[transition-state theory on HSE06//r2SCAN+rVV10 with r2SCAN+rVV10's prefactor] single Ga adatom on 1L-WSe2 (remark: the same calculation in r2SCAN+rVV10 missed its lab check on barriers): adatom hop rate per path along the easy diffusion direction at 25 °C = 4.6e+10 s⁻¹
[HSE06 at r2SCAN's lattice] cubic Sc2O3 (space group Ia-3), Mg on Sc's site next to N on O's site, charge +1, C1 symmetry: N-O bond distance at the defect site = 1.383 Å, mean separation of the defect's magnesium atom from 4 neighbouring oxygen atoms = 2.051 Å
[G0W0@ωB97X-D3(BJ)//ωB97X-D3(BJ)] gaseous Mo(iPrCp)H2, name: dihydrido(isopropylcyclopentadienyl)molybdenum (remark: not checked against measurements): vertical ionization energy from occupied level 13 (counted from the HOMO, degenerate levels as one) = 12.5 eV, vertical ionization energy from occupied level 14 (counted from the HOMO, degenerate levels as one) = 13.4 eV, vertical ionization energy from occupied level 15 (counted from the HOMO, degenerate levels as one) = 13.8 eV, vertical ionization energy from occupied level 16 (counted from the HOMO, degenerate levels as one) = 13.8 eV, vertical ionization energy from occupied level 17 (counted from the HOMO, degenerate levels as one) = 14.0 eV, vertical ionization energy from occupied level 18 (counted from the HOMO, degenerate levels as one) = 14.4 eV
[PBEsol at r2SCAN's lattice] β-SiC, interstitial N, 3C polytype, charge -1, C1 symmetry, local vibrational mode: the 2nd highest of 2, mostly of atoms other than the defect's N (remark: may lie within the host's longitudinal optical band): ω_harm = 961 1/cm